Simulation summary

When the neutral Pt_{Ge} defect in PtNbGe [P-6m2, #187] (36 atoms/cell) is calculated with HSE06, the density of states within about 0.4 eV of the Fermi energy is 0.453 states/eV per atom.
We ran r2SCAN on HfTi2Mo9 [Immm] and found that its density of states within about 0.4 eV of the Fermi energy is 0.660 states/eV per atom, its GH is 85.08 GPa, its modulus of elasticity (Hill average) is 226.3 GPa, its mixing enthalpy with respect to Immm TiMo3 and Immm HfMo3 is 4.988 meV/atom, its polycrystalline Poisson's ratio ν (Hill average) is 0.330 and its longitudinal sound velocity vl (polycrystalline) is 5.835 km/s.